Calculated properties

Fm-3m ZrO2(111) on R-3m Ba3As2O8(0001) by r2SCAN+rVV10 with HSE06 band edges -> valence band offset of ZrO₂ with respect to Ba₃As₂O₈ 0.531 eV, conduction band offset of ZrO₂ with respect to Ba₃As₂O₈ -0.744 eV
SnO₂(100) covered by SrNbO₃(100) by r2SCAN+rVV10 -> shortest interatomic distance across the interface 1.90 Å, interface dipole potential -3.74 eV
Fm-3m Al(111) on P63/mmc MnBi(10-10) by r2SCAN+rVV10 -> work of separation W_sep 1.01 J m⁻², shortest interatomic distance across the interface 2.67 Å, V_CPD -0.273 eV
LaS(100) covered by Ni₃S₂(101̄1) by r2SCAN+rVV10 -> work of separation W_sep 2.01 J m⁻², shortest interatomic distance across the interface 2.34 Å, V_CPD 2.61 eV
bilayer with ZnPS₃ on top of MoSe₂ by r2SCAN+rVV10 with HSE06 band edges (remark: this method failed a lab check: barrier for holes) -> valence band offset of MoSe₂ with respect to ZnPS₃ 1.15 eV
HoAs(100) covered by Co₂MnSi(110) by r2SCAN+rVV10 -> work of separation W_sep 1.98 J m⁻², shortest interatomic distance across the interface 2.42 Å, V_CPD 0.789 eV
I41/amd ThCl4(101) on I-42d CuInSe2(110) by r2SCAN+rVV10 with HSE06 band edges -> valence band offset of ThCl₄ with respect to CuInSe₂ -2.56 eV, conduction band offset of ThCl₄ with respect to CuInSe₂ 1.78 eV
cubic ZrO₂(110) covered by GeS(001) by r2SCAN+rVV10 -> work of separation W_sep 1.12 J m⁻², shortest interatomic distance across the interface 1.86 Å, interface dipole potential 0.944 eV
Ta₃B₂(100) covered by HfN(100) by r2SCAN+rVV10 -> work of separation W_sep 4.05 J m⁻², shortest interatomic distance across the interface 2.21 Å, V_CPD -2.06 eV
R-3m AgScO2(11-20) on P63mc ZnO(10-10), fit 3 by r2SCAN+rVV10 with HSE06 band edges -> valence band offset of AgScO₂ with respect to ZnO 0.271 eV, conduction band offset of AgScO₂ with respect to ZnO 1.27 eV
LaPd₃(110) covered by Hf₃AlN(001) by r2SCAN+rVV10 -> work of separation W_sep 4.00 J m⁻², shortest interatomic distance across the interface 2.47 Å, V_CPD -0.243 eV
FeAsTe (space group P21/c) by r²SCAN -> ε_misfit on InP(001) (best simple lattice match) 3.8 %
Fe impurity in Ni at T = 600 K by r²SCAN -> ΔG_seg at grain boundaries -0.107 eV, most negative segregation energy -0.100 eV, solute relaxation volume 1.21 Å3
P213 PtAl(100) on Fm-3m TiC(100) by r2SCAN+rVV10 -> work of separation W_sep 2.25 J m⁻², shortest interatomic distance across the interface 2.05 Å, V_CPD -0.0378 eV
hexagonal MoTe₂(0001) with an OsP₂(010) overlayer by r2SCAN+rVV10 with HSE06 band edges -> valence band offset of OsP₂ with respect to MoTe₂ -0.310 eV, conduction band offset of OsP₂ with respect to MoTe₂ -0.142 eV
Sm/BeTe(110) Schottky junction by r²SCAN -> interface energy E_int -1.44 J m⁻²
P-3m1 Sb2Te(0001) on Pm-3m BaNbO3(111) by r2SCAN+rVV10 -> work of separation W_sep 1.80 J m⁻², shortest interatomic distance across the interface 2.68 Å, V_CPD 0.467 eV
InAs/Ga₀.₂₅Al₀.₇₅Sb heterojunction on InAs(001) by HSE06 + SOC -> conduction band offset of Ga0.25Al0.75Sb with respect to InAs 1.35 eV, valence band offset of InAs with respect to Ga0.25Al0.75Sb -0.337 eV, computed energy gap of InAs 0.300 eV, computed energy gap of Ga0.25Al0.75Sb 1.31 eV
Pn-3m Cu2O(110) on F-43m DyNiSb(110) by r2SCAN+rVV10 with HSE06 band edges (remark: 4f levels left out) -> valence band offset of Cu₂O with respect to DyNiSb -1.18 eV, conduction band offset of Cu₂O with respect to DyNiSb 0.340 eV
Fm-3m HoS(100) on Fm-3m ScAs(100) by r2SCAN+rVV10 -> work of separation W_sep 1.92 J m⁻², shortest interatomic distance across the interface 2.73 Å, V_CPD -1.96 eV
F-43m SiC(100) on F-43m TiPtGe(100), fit 3 by r2SCAN+rVV10 with HSE06 band edges -> valence band offset of SiC with respect to TiPtGe -1.07 eV, conduction band offset of SiC with respect to TiPtGe -0.350 eV
RbLaS₂(101̄1) with a CuAlSe₂(110) overlayer by r2SCAN+rVV10 with HSE06 band edges -> valence band offset of CuAlSe₂ with respect to RbLaS₂ 0.527 eV, conduction band offset of CuAlSe₂ with respect to RbLaS₂ -0.591 eV
I-42d ZnGeP2(100) on F-43m BeSe(110) by r2SCAN+rVV10 -> work of separation W_sep 0.385 J m⁻², shortest interatomic distance across the interface 2.04 Å, interface dipole potential -0.827 eV
BaSe₃(100) covered by SrMg₂Sb₂(0001) by r2SCAN+rVV10 -> work of separation W_sep 0.871 J m⁻², shortest interatomic distance across the interface 2.53 Å, interface dipole potential -0.672 eV
CdSe/CdS heterojunction on CdS₀.₅Se₀.₅(001) by HSE06 + SOC -> conduction band offset of CdS with respect to CdSe 0.137 eV, valence band offset of CdSe with respect to CdS 0.509 eV, computed energy gap of CdSe 1.35 eV, computed energy gap of CdS 2.00 eV
GaSb/In0.9375Al0.0625As on InAs(001) by HSE06 + SOC -> conduction band offset of In₀.₉₃₇₅Al₀.₀₆₂₅As with respect to GaSb -0.827 eV, valence band offset of GaSb with respect to In₀.₉₃₇₅Al₀.₀₆₂₅As 0.611 eV, computed energy gap of GaSb 0.610 eV, computed energy gap of In₀.₉₃₇₅Al₀.₀₆₂₅As 0.394 eV
bilayer with SnS on top of W₀.₅Mo₀.₅S₂ by HSE06 with r2SCAN's spin-orbit shift -> computed energy gap of W0.5Mo0.5S2 2.05 eV, computed energy gap of SnS 2.13 eV
Ru(0001)–rutile-type MgF₂(100) interface by r2SCAN+rVV10 (remark: this method failed a lab check: a work of adhesion's change between two substrates) -> work of separation W_sep 0.500 J m⁻², adhesion energy Wad (capped at twice the metal's surface energy) 0.505 J m⁻², contact angle 148 deg
LiBr(110) with a rhombohedral Ga₂O₃(011̄2) overlayer by r2SCAN+rVV10 with HSE06 band edges -> valence band offset of Ga₂O₃ with respect to LiBr -0.945 eV, conduction band offset of Ga₂O₃ with respect to LiBr -2.44 eV
F-43m BeS(111)A on C2/c Y2SiO5(10-1), fit 2 by r2SCAN+rVV10 with HSE06 band edges -> valence band offset of BeS with respect to Y₂SiO₅ 1.98 eV, conduction band offset of BeS with respect to Y₂SiO₅ -0.500 eV
CdCl₂(0001) with an AlP(111)B overlayer, lattice match 2 by r2SCAN+rVV10 with HSE06 band edges -> valence band offset of AlP with respect to CdCl₂ 4.02 eV, conduction band offset of AlP with respect to CdCl₂ 1.42 eV
BeSe(100) covered by hexagonal C(0001), lattice match 3 by r2SCAN+rVV10 -> shortest interatomic distance across the interface 3.37 Å, interface dipole potential -0.432 eV